LuFe2B6 in Immm / r2SCAN meta-GGA / largest local moment 1.41 μB / magnetization 0.00 T / abs(P(E$_{F}$)) 0.0 % / FM stabilisation energy against the most favourable competing order -30 meV per magnetic atom
PbTiO3 in Amm2 / DD-r2SCANH with spin-orbit coupling / excess of the smallest direct bandgap over the fundamental bandgap at the DD-r2SCANH level 0.32 eV
Li$_{4}$CaSn$_{4}$Te$_{7}$ in P3m1 / r2SCAN+rVV10 / net spin moment 0.00 Bohr magnetons per atom
Sr2IrNbO6 in I4/m / r2SCAN+rVV10 / mass density 7.39 g cm⁻³ / energy above the lowest-energy combination of other phases 3 meV/atom / E$_{coh}$ per atom 6.21 eV atom⁻¹
CaYBC$_{2}$ in P2$_{1}$/m / r2SCAN meta-GGA / mean atomic volume 14.8 Å^3/atom
sodium orthoniobate (Na$_{3}$NbO$_{4}$) in R3m / r2SCAN meta-GGA / heat of formation -2.30 eV atom⁻¹
Ta3C2S2 in P-3m1 / r2SCAN meta-GGA / calculated band-gap energy 0.00 eV
FeRhIr4 in Cmmm / r2SCAN meta-GGA / square root of the Fermi-surface average of v_F² 3.60 10⁵ m/s
CuAuI$_{2}$ in Pccm / optB86b-vdW / mean atomic volume 29.3 Å^3/atom
LiAl$_{3}$ in P6$_{3}$/mmc / linear response in r2SCAN / dimensionless e-ph coupling constant 0.47
octalithium stannate (Li$_{8}$SnO$_{6}$) in R$\bar{3}$ / r2SCAN+rVV10 (remark: without LO-TO splitting) / maximum zone-center phonon frequency (no LO-TO splitting) 656 1/cm
Mg$_{4}$HgIn in P4/mmm / DFT (PBEsol) / resistivity of a square wire of width 8 nm at 300 K 13.6 μΩ·cm
Pt4Be3 in I41/amd / r2SCAN meta-GGA / heat of formation -0.73 eV atom⁻¹
La$_{3}$Cu$_{2}$Si$_{4}$ in P$\bar{6}$2m / r2SCAN+rVV10 / heat of formation -0.78 eV atom⁻¹
LuAl$_{2}$Si$_{2}$ in P$\bar{3}$m1 / r2SCAN meta-GGA / mean atomic volume 19.2 Å^3/atom
Hf2PI2 in R-3m / optB86b-vdW / mass density 8.22 g cm⁻³ / Fermi-level density of states 0.25 per eV per atom
rhombohedral barium bismuthate / r2SCAN meta-GGA / electron effective mass m* 0.26 m_0
NaBeP in P6$_{3}$/mmc / HSE06 hybrid DFT / net spin moment 0.00 Bohr magnetons per atom
CdIn2Te4 in I-42m / r2SCAN+rVV10 / ε$_{s}$ 11.7
LaIr$_{3}$Si$_{2}$ in P6/mmm / r2SCAN meta-GGA / net spin moment 0.00 Bohr magnetons per atom
AcOsN3 in Pm-3m / linear response in PBEsol / dimensionless e-ph coupling constant 0.64
ZrRu2Si2 in I4/mmm / PBEsol with the coupling to phonons / linear specific heat coefficient 6.16 mJ/(mol K²)
Na$_{2}$TlAgF$_{6}$ in R3 / HSE06 hybrid DFT / calculated minimum direct energy gap 3.34 eV
Sc(CN$_{2}$)F in Pmmm / HSE06, of the electrons alone, at long wavelengths / optical anisotropy Δn 0.670 / refractive index n 1.824